DFT results

crystal; symmetry; case; theory; remark; total energy with respect to the C2/m configuration with 67% unlike-atom pairs [meV atom⁻¹]
Sr6AsP2At3; C2/c, no. 15; -; optPBE-vdW; doubtful: it includes the strain energy of another functional's geometry; 0.001
HfSiGe2O8; P-1, no. 2; P-1 atomic arrangement with 67% mixed pairs; MACE-MPA-0 (machine-learned potential); -; 8.051
Fr3CuAg2Bi2 intermetallic; P-1, no. 2; P-1 atomic arrangement with 33% mixed pairs; HSE06; doubtful: it includes the strain energy of another functional's geometry; -0.839
cesium silver gold selenide CsAgAu2Se2; C2/m, no. 12; C2/m atomic arrangement with 33% mixed pairs; SevenNet-l3i5 (machine-learned potential); -; 1.239
rubidium silver gold sulfide RbAg2AuS2; C2/m, no. 12; C2/m atomic arrangement with 33% mixed pairs; r2SCAN+D4; doubtful: it includes the strain energy of another functional's geometry; 8.211
Ba3Cu6SiGe2; C2/m, no. 12; C2/m atomic arrangement with 56% mixed pairs; PET-OMAD-S (machine-learned potential); -; 0.048
HfZn3AlGa2 intermetallic; C2/m, no. 12; C2/m atomic arrangement with 33% mixed pairs; vdW-DF; doubtful: it includes the strain energy of another functional's geometry; 0.311
silver chromium tin sulfide Ag2Cr2SnS6; C2/m, no. 12; C2/m atomic arrangement with 33% mixed pairs; r2SCAN; doubtful: the cells may differ in a second way, such as a distortion that only some of them made, so their differences needn't come from the stated change; 11.74
tantalum titanium oxide Ta2TiO6; Cm, no. 8; -; r2SCAN; -; 0.863
francium silver copper sulfide FrAgCu2S2; C2/c, no. 15; P-1 ordering; mBEEF; doubtful: it includes the strain energy of another functional's geometry; 0.594